Calculated properties

Tl2WCl4Br2 (0 0 1) surface (space group C2/m, no. 12), thickness t = 11.4 Å
functional: DFT (r2SCAN)
E_surf: 0.1 J/m^2

Li6S2Se (1 0 1) surface (space group I4/mmm, no. 139), thickness t = 4.0 Å
functional: vdW-DF
remark: doubtful: it includes the strain energy of another functional's geometry
E_surf: 0.6 J/m^2

MgZn2O3 (0 1 0) surface (space group Cc, no. 9), thickness t = 14.5 Å
functional: DFT (PBEsol)
E_surf: 1.2 J/m^2

BiInO3 (0 0 1) surface (space group Pnma, no. 62), thickness t = 8.4 Å
functional: hybrid DFT (HSE06)
E_surf: 0.7 J/m^2

Pd3Sn (1 0 0) surface (space group I4/mmm, no. 139), thickness t = 4.1 Å
functional: HSEsol
remark: doubtful: it includes the strain energy of another functional's geometry
E_surf: 1.5 J/m^2

MnFeCoNi (space group P3m1), (11-20) surface, 6.1 Å film
functional: DFT (PBEsol)
remark: doubtful: the cells may differ in a second way, such as a distortion that only some of them made, so their differences needn't come from the stated change
E_surf: 3.1 J/m^2

Ti2Ga (space group Cmcm), (001) surface, 4.5 Å film
functional: r2SCAN+SOC
remark: doubtful: it includes the strain energy of another functional's geometry
E_surf: 2.0 J/m^2

Rb2NaRhCl6 (10-10) surface (space group P-3m1, no. 164), thickness t = 12.0 Å
functional: PET-OMAD-S (machine-learned potential)
E_surf: 0.1 J/m^2

Ba4PI5 (1 0 0) surface (space group C2/m, no. 12), thickness t = 10.1 Å
functional: r2SCAN+rVV10
remark: doubtful: it includes the strain energy of another functional's geometry
E_surf: 0.1 J/m^2

LaNi2Ga (11-20) surface (space group R-3m, no. 166), thickness t = 12.4 Å
functional: DFT (LDA)
remark: doubtful: it includes the strain energy of another functional's geometry
E_surf: 1.6 J/m^2

Sr2ZnGa2 (0 1 0) surface (space group C2/m, no. 12), thickness t = 7.1 Å
functional: DFT (PBEsol)
E_surf: 0.8 J/m^2

Sc2AsSb (space group P4/mmm), (110) surface, 8.4 Å film
functional: DFT (r2SCAN)
E_surf: 0.6 J/m^2